Calculated properties

[PBEsol+D3] SnSSe (Cm), Sb substituting for Se (site 4 of 4), 1 out of 8 (remark: doubtful: it includes the strain energy of another functional's geometry): ΔE_sub = 1.4 eV
[PBE+D3(BJ)] Al₅PAs₃Sb (R3m), (11-20) surface, 6.1 Å thin film: calculated minimum direct band gap = 0.179 eV
[LDA (VWN)] LaBi (lanthanum monobismuthide), (001)-oriented film, approximately 10 Å thick, with Ga on the outermost La sites: average DOS within approximately ±0.2 eV of the Fermi level = 1.073 states/eV per atom
[PBE+D3(BJ)] Mo₂TeS₃ (Cm), 2D sheet, 2-layer (remark: doubtful): electron affinity = 3.6 eV
[LDA] Hg₂SeS (P-4m2), neutral Hg-on-Se antisite, cell size N_atoms = 32: average outward movement of the atoms coordinating the defect site = -0.013 Å, maximum host-atom displacement = 0.808 Å
[PET-OMAD-S (machine-learned potential)] rock-salt cadmium(II) selenide, (001) surface, 14.3 Å thin film: surface energy σ = 0.3 J/m2
[PBE] TaMo₂C₃ (P-6m2): lattice parameter along the a axis = 2.960 Å, unit-cell parameter c = 17.09 Å
[PBE] Li (elemental lithium), (11-20)-oriented film, approximately 8 Å thick, with Y on the outermost Li sites: average DOS within approximately ±0.2 eV of the Fermi level = 1.398 states/eV per atom
[HSE06@PBE] CuAu-ordered AlGaN₂: calculated electronic band gap = 4.0 eV
[PBEsol] TiVSiGe (Pmm2) (remark: doubtful: it includes the strain energy of another functional's geometry): formation energy = -0.4 eV atom⁻¹
[r2SCAN+D3(BJ)] BiIr₂NbS₈ (Pmn2₁), 2D sheet, 2-layer: calculated electronic band gap = 0.2 eV
[PBE] TiMo (Cmmm), (100) surface, 7.9 Å thin film: surface energy σ = 2.4 J/m2